HSE (25% exact exchange in Si, 33% in Ge) defect energies with mass action gives Si:Ga ([Ga] = 10^20 cm⁻³) grown at 950 °C (remark: in holes, at the solubility limit) a log10 of the doping limit in cm⁻³ of 19.61.
VASP (PBEsol) predicts that Ta-doped (10^17.5 cm⁻³) WS2 alloyed with 20% MoS2 and grown at 1025 °C with an anion share of 0.7 (remark: in holes, at the solubility limit) has a log10 of the doping limit in cm⁻³ of 20.95.
VASP (PBEsol with hybrid band edges) predicts that silicon grown at 750 °C under a hydrogen partial pressure of 10^0 bar with indium and tin concentrations of 10^18.7 and 10^20 cm⁻³ respectively (remark: in holes, at the solubility limit) has a log10 of the doping limit in cm⁻³ of 15.24.
VASP (PBEsol) gives P-doped (10^17.62 cm⁻³) ZnTe alloyed with 11% ZnSe and grown at 1000 °C with an anion share of 0.31 (remark: in holes, at the solubility limit) a log10 of the doping limit in cm⁻³ of 20.19.
VASP (PBEsol) gives Li-doped (10^17.3 cm⁻³) ZnTe alloyed with 32% MgTe and grown at 600 °C with an anion share of 1 (remark: in holes, at the solubility limit) a log10 of the doping limit in cm⁻³ of 19.61.
Our DFT code (r2SCAN) gives Ge:Al ([Al] = 10^18.9 cm⁻³) grown at 400 °C (remark: in holes, at the solubility limit) a log10 of the doping limit in cm⁻³ of 20.42.
Our DFT code (r2SCAN) gives GaSb, doped with 10^19.38 cm⁻³ Zn, grown at 400 °C with anion share 1 and 10^−1 bar of hydrogen, annealed at 400 °C (remark: in holes, at the solubility limit) a log10 of the doping limit in cm⁻³ of 20.63.
VASP (PBEsol with hybrid band edges) gives GaAs:C ([C] = 10^18.5 cm⁻³, growth temperature 725 °C, anion share 0) (remark: in holes, at the solubility limit) a log10 of the doping limit in cm⁻³ of 16.09.
VASP (PBEsol with hybrid band edges) gives copper-doped ZnTe with a dopant concentration of 10^18.3 cm⁻³, grown at 1000 °C and anion share 1 (remark: in holes, at the solubility limit) a log10 of the doping limit in cm⁻³ of 19.25.
VASP (PBEsol with hybrid band edges) predicts that B-doped (10^15.4 cm⁻³) SiGe with x_Ge = 5% and a growth temperature of 700 °C (remark: in holes, at the solubility limit) has a log10 of the doping limit in cm⁻³ of 18.76.
VASP (PBEsol with hybrid band edges) predicts that a crystal of SnSe grown under hydrogen at 10^−3 bar, anion share 1 and a temperature of 400 °C, with sodium doping of 10^18.9 per cm³ (remark: in holes, at the solubility limit) has a log10 of the doping limit in cm⁻³ of 19.78.
VASP (PBEsol with hybrid band edges) gives Ge:Ga ([Ga] = 10^20.04 cm⁻³) grown at 850 °C (remark: in holes, at the solubility limit) a log10 of the doping limit in cm⁻³ of 20.63.
VASP (PBEsol) predicts that GaAs, doped with 10^16.1 cm⁻³ Zn, grown at 750 °C with anion share 0.2 and 10^−1 bar of hydrogen, annealed at 400 °C (remark: in holes, at the solubility limit) has a log10 of the doping limit in cm⁻³ of 20.25.
Our DFT code (r2SCAN) predicts that GaAs grown in a hydrogen ambient (10^−1 bar, 1000 °C, anion share 0.69) with Be at a doping level of 10^20.7 cm⁻³ and given a post-growth anneal at 550 °C (remark: in holes, at the solubility limit) has a log10 of the doping limit in cm⁻³ of 20.74.
VASP (PBEsol with hybrid band edges) predicts that WS2, doped with 10^20.7 cm⁻³ Ta, grown at 600 °C with anion share 1 and 10^−4 bar of hydrogen, annealed at 600 °C (remark: hydrogen from H2 or its compound with the anion, whichever gives it the lower chemical potential; in holes, at the solubility limit) has a log10 of the doping limit in cm⁻³ of 18.59.
HSE (33% exchange) defect energies with mass action gives lithium-doped CdTe with a dopant concentration of 10^18.3 cm⁻³, grown at 1000 °C and anion share 0.3 (remark: in holes, at the solubility limit) a log10 of the doping limit in cm⁻³ of 17.44.
Our DFT code (r2SCAN) predicts that Si with 45% Ge, doped with 10^20 cm⁻³ Ga, grown at 600 °C (remark: in holes, at the solubility limit) has a log10 of the doping limit in cm⁻³ of 20.27.
VASP (PBEsol) predicts that the 3C polytype of SiC containing 10^18.05 Ga dopant atoms/cm³ after growth at 2100 °C with anion share 1 (remark: in holes, at the solubility limit) has a log10 of the doping limit in cm⁻³ of 19.22.
Our DFT code (r2SCAN) predicts that Li-doped (10^19.6 cm⁻³) SnS alloyed with 50% SnSe and grown at 650 °C with an anion share of 1 (remark: in holes, at the solubility limit) has a log10 of the doping limit in cm⁻³ of 20.59.
VASP (PBEsol) predicts that GaAs grown in a hydrogen ambient (10^−1 bar, 900 °C, anion share 0.62) with Be at a doping level of 10^19.6 cm⁻³ and given a post-growth anneal at 725 °C (remark: in holes, at the solubility limit) has a log10 of the doping limit in cm⁻³ of 20.86.
Our DFT code (r2SCAN) predicts that lithium-doped ZnSe with a dopant concentration of 10^17 cm⁻³, grown at 1000 °C and anion share 1 (remark: in holes, at the solubility limit) has a log10 of the doping limit in cm⁻³ of 20.19.
HSE06 defect energies with mass action gives niobium-doped MoS2 with a dopant concentration of 10^19.8 cm⁻³, grown at 1100 °C and anion share 0.76 (remark: in holes, at the solubility limit) a log10 of the doping limit in cm⁻³ of 20.62.
VASP (PBEsol with hybrid band edges) predicts that MoS2 with 15% WS2, doped with 10^17.85 cm⁻³ P, grown at 650 °C with anion share 0.7 (remark: in holes, at the solubility limit) has a log10 of the doping limit in cm⁻³ of 15.73.
HSE (33% exact exchange) defect energies in mass action gives GaSb, doped with 10^20.54 cm⁻³ Be, grown at 700 °C with anion share 1 (remark: in holes, at the solubility limit) a log10 of the doping limit in cm⁻³ of 20.12.
VASP (PBEsol with hybrid band edges) predicts that (Be, N)-codoped BP (10^19 and 10^15.37 cm⁻³, respectively) grown at 1100 °C with anion share 0.5 under a hydrogen partial pressure of 10^−1 bar and post-annealed at 600 °C (remark: in holes, at the solubility limit) has a log10 of the doping limit in cm⁻³ of 17.28.
Our DFT code (r2SCAN) gives MoS2, doped with 10^19.2 cm⁻³ P and 10^16.6 cm⁻³ O, grown at 1100 °C with anion share 0.55 and 10^−4 bar of hydrogen, annealed at 600 °C (remark: hydrogen from H2 or its compound with the anion, whichever gives it the lower chemical potential; in holes, at the solubility limit) a log10 of the doping limit in cm⁻³ of 18.80.
Our DFT code (r2SCAN) predicts that As-doped (10^17.4 cm⁻³) CdTe alloyed with 20% ZnTe and grown at 420 °C with an anion share of 0.2 (remark: in holes, at the solubility limit) has a log10 of the doping limit in cm⁻³ of 18.98.
Our DFT code (r2SCAN) predicts that 4H-SiC, doped with 10^17.8 cm⁻³ Al, grown at 1500 °C with anion share 1 (remark: in holes, at the solubility limit) has a log10 of the doping limit in cm⁻³ of 19.29.
HSE06 defect energies in mass action gives cadmium-doped InSe with a dopant concentration of 10^17.6 cm⁻³, grown at 650 °C and anion share 0.85 (remark: in holes, at the solubility limit) a log10 of the doping limit in cm⁻³ of 16.74.
VASP (PBEsol with hybrid band edges) predicts that a solid solution of 50 mol% MoTe2 in MoSe2, Nb-doped at a level of 10^20.2 cm⁻³, grown under hydrogen (10^−0.5 bar, 675 °C, anion share 0.6) and thermally annealed at 650 °C (remark: in holes, at the solubility limit) has a log10 of the doping limit in cm⁻³ of 20.90.
VASP (PBEsol with hybrid band edges) predicts that zinc-doped silicon with a dopant concentration of 10^15.1 cm⁻³, grown at 700 °C under a hydrogen partial pressure of 10^−2 bar and subsequently annealed at 675 °C (remark: in holes, at the solubility limit) has a log10 of the doping limit in cm⁻³ of 13.86.
Our DFT code (r2SCAN) gives a solid solution of 40 mol% BAs in BP, Ge-doped at a level of 10^16.8 cm⁻³, grown under hydrogen (10^−3 bar, 900 °C, anion share 0) and thermally annealed at 575 °C (remark: in holes, at the solubility limit) a log10 of the doping limit in cm⁻³ of 17.86.